DFT results

At the PBE0-D3(BJ)//ωB97X-D3(BJ) level, the gas-phase DEA channel Fe(CO)3(py) + e⁻ → Fe(CO)3⁻ + py (py: pyridine) (remark: not checked against measurements; a ground state's spin is unsure) shows a thermochemical onset at 0 K of -0.20 eV.
According to r2SCAN-D4//ωB97X-D3(BJ), the gas-phase dissociative ionization e⁻ + ScCl3(PMe3) → ScCl3⁺ + PMe3 + 2 e⁻ (remark: not checked against measurements) has a thermochemical onset at 0 K of 12.25 eV.
At the r2SCAN-D4//ωB97X-D3(BJ) level, the gas-phase dissociative electron attachment e⁻ + Zr(NHtBu)(OMe)3 → Zr(OMe)3 + NHtBu⁻ (remark: not checked against measurements) shows a thermochemical onset at 0 K of 3.14 eV.
At the ωB97M-V//ωB97X-D3(BJ) level, the gas-phase ion-pair formation e⁻ + SnMe(NMe2)3 → SnMe(NMe2)2⁻ + NMe2⁺ (rearranged) + e⁻ (remark: not checked against measurements) shows a thermochemical onset at 0 K of 6.30 eV.
According to r2SCAN-D4//ωB97X-D3(BJ), electron-impact ionization of the gaseous tetrahydrofuran adduct of LaCl3 with loss of neutral THF, giving LaCl3⁺ and 2 electrons (thf: tetrahydrofuran) (remark: not checked against measurements) has a thermochemical onset at 0 K of 11.18 eV.
According to r2SCAN-D4//ωB97X-D3(BJ), the gas-phase dissociative electron attachment e⁻ + Cr(CO)4(N2) → Cr(CO)4⁻ + N2 (remark: not checked against measurements) has a thermochemical onset at 0 K of -0.96 eV.
According to B2GP-PLYP-D3(BJ)//ωB97X-D3(BJ), the gas-phase dissociative electron attachment e⁻ + GaMe3(py) → GaMe3⁻ + pyridine (py: pyridine) (remark: not checked against measurements) has a thermochemical onset at 0 K of 1.03 eV.
According to ωB97M-V//ωB97X-D3(BJ), the gas-phase dissociative ionization e⁻ + Mg(OH)(dmap) → Mg(OH) + dmap⁺ (rearranged) + 2 e⁻ (dmap: 1-dimethylamino-2-propoxo) (remark: not checked against measurements) has a thermochemical onset at 0 K of 9.21 eV.